Simulation summary

We ran MS-PBEl on tetragonal Ir2NpSi2 in P4/nmm (+2.25% uniaxial strain along [001]) (remark: not the ground state) and found that its volume is 16.6 Å³/atom.
We ran PET-OMat-S+D3(BJ) (machine-learned potential) on CdZn3Se2Te2 in Pmm2 and found that its energy of formation is -0.48 eV/atom.
When tetragonal GaMnGe in P4/nmm is calculated with optB88-vdW, the net moment is 0.56 μB/atom. Experimentally, it has a saturation moment per atom of 0.553 μB (Cu2Sb type).
When Hf4TiSSe9 in P3m1 is calculated with rVV10, the energy of formation is -1.26 eV/atom.
We ran MS-B86bl on trigonal MnLiNa2H6 in P-3m1 and found that its energy of formation is -0.17 eV/atom.
We ran Stillinger-Weber (force field) on Hg4ZnSeTe4 in I-4m2 and found that its elastic constant C44 is 18.50 GPa, its Poisson's ratio (Hill average) is 0.344, its longitudinal speed of sound in a polycrystal is 2.956 km/s, its transverse speed of sound in a polycrystal is 1.440 km/s and its elastic Debye temperature is 152.7 K.
When tetragonal VBAsO in P4/nmm is calculated with DFT (PBEsol), the energy of formation is -0.33 eV/atom.
When orthorhombic ordered ZnS0.25Se0.75 in Amm2 is calculated with AM05, the hole mass (harmonic mean over directions) is 0.272 m_e.
We ran DFT (PBEsol) on monoclinic Cu4MgCaSr2Sb4 in C2/m (+1% biaxial strain in the (001) plane, other dimensions held) and found that its theoretical band gap is 0.00 eV.
We ran MEAM (force field) on orthorhombic Ni8CoFe3 in Cmmm (+1.5% biaxial strain in the (001) plane, other dimensions held) and found that its energy relative to the unstrained cell is 6.504 meV/atom and its mean in-plane stress, positive in tension is 5.950 GPa.
We ran rVV10 on monoclinic C2H4N2Se2 in P21/c and found that its mean electron mass is 1.10 m_e.
When CrB-type VB in Cmcm is calculated with DFT-LDA, the density of states within about 0.2 eV of the Fermi level is 0.312 states/eV per atom and the mean Fermi velocity is 3.971 10⁵ m/s.
We ran PBEsol+DMFT on NbC in P-6m2 and found that its largest lasting moment of a d shell in the paramagnet is 0.124 μB, its largest instantaneous moment of a d shell is 1.660 μB and its mass enhancement of the quasiparticles is 1.085.
We ran GFN1-xTB (tight binding) on rhombohedral Bi3SbTe6 in R3m and found that its volume is 30.3 Å³/atom.
We ran LDA+U on KUO3 in Pm-3m (remark: doubtful) and found that its lowest optical phonon at the zone centre (negative if imaginary) is 97.48 cm⁻¹.
We ran r2SCAN meta-GGA on Mg2Zn2STe3 in R3m and found that its hole mass (harmonic mean over directions) is 0.375 m_e.